First-principles data

Crystal  Space group  Case  Theory  Remark  Result
As2 Ca1 O6  P-31m, no. 162  vanadium dopant on a Ca site  r²SCAN with HSE06 band edges  further charges may be stable  spectral width of the emission at T = 300 K (h⁺ capture, initial q = 0) 0.61 eV
La2 O3  P-3m1, no. 164  migration of the Co interstitial, hexagonal, singly positive, unpaired electrons: 2  DFT-HSE06  -  barrier to migration along the (0 0 1) plane 0.96 eV
Ag1 Ba1 La1 S1 Se2  Cmcm, no. 63  V_S center  r²SCAN+rVV10 with HSE06 band edges  further charges may be stable  (2+/0) level relative to the valence band maximum 0.95 eV; (2+/0) level's depth below the conduction band minimum 1.36 eV
O5 V2  Pnma, no. 62  (001) face, V-terminated, with 2 O (out of VO2), O, V (out of VO2) and 2 O beneath, from the bulk band edges  DFT-HSE06  -  E_vac − E_VBM 9.16 eV
GdOCl  P4/nmm  (001) surface, ending in Cl over Gd  DFT-r2SCAN  -  scalar surface stress ½ Tr f (positive if tensile) 1.8 N/m
AsSeBr  P21/m  -  DFT-HSE06  -  calculated monolayer band gap 1.87 eV
majindeite (Mg2Mo3O8)  -  F_O center, direct coordinates 0.49 0.51 0.58, Wyckoff symbol 6c  r²SCAN with HSE06 band edges  further charges may be stable  unpaired electron number in the q = +1 state 0.00; unpaired electron number in the q = 0 state 1
Dy1 Pd1 Zn1  P-62m, no. 189  (11-21) face, PdZn-terminated, with Dy beneath and, on the other side, terminated by 2 Pd, with 2 Dy beneath  DFT-r2SCAN  -  mean E_surf 1.19 J/m^2; mean direction-averaged surface stress (tensile positive) 0.8 N/m
KScO2  R-3m  N on O's site  r²SCAN with HSE06 band edges  -  unpaired electron number in the q = +3 state 2; unpaired electron number in the q = +2 state 1; unpaired electron number in the q = +1 state 2; unpaired electron number in the q = 0 state 1; unpaired electron number in the q = -1 state 0.00
Br10 O4 Pb9  P4/n, no. 85  (100) face, Br-terminated, with Br and Pb beneath, from the bulk band edges  r²SCAN+rVV10  -  E_vac − E_VBM 6.35 eV
Al2Se3  Cc  F on Se's site, site 4a at 0.14 0.42 0.36  DD-RSH-CAM  -  (+/-) level relative to the valence band maximum 2.45 eV; (+/-) level's depth below the conduction band minimum 1.02 eV
Ba1 O9 Ti4  Pmmn, no. 59  (001) face, terminated by 2 O, with O beneath, from the bulk band edges  DFT-HSE06  -  electron affinity 3.84 eV
As2 Cu4 Sr1  R-3m, no. 166  (0001) face, terminated by a half-occupied layer of Sr, with As beneath  DFT-r2SCAN  -  γ_surf 1.07 J/m^2
Bi2 Ca1 O4  C2/c, no. 15  Sn_Bi center, 8f site, fractional coordinates 0.08, 0.26, 0.99  r²SCAN with HSE06 band edges  -  (0/-) level relative to the valence band maximum 1.81 eV; (0/-) level's depth below the conduction band minimum 1.86 eV
As2 Co2 Eu1  I4/mmm, no. 139  (001) face, terminated by a half-occupied layer of Eu, with As beneath  DFT-r2SCAN  -  perpendicular relaxation of the outermost europium atoms away from the slab's central plane -0.32 Å
N3 W1 Y1  C2/c, no. 15  N_W center  r²SCAN with HSE06 band edges  -  emission bandwidth at 300 K for electron capture by a center of charge 0 0.52 eV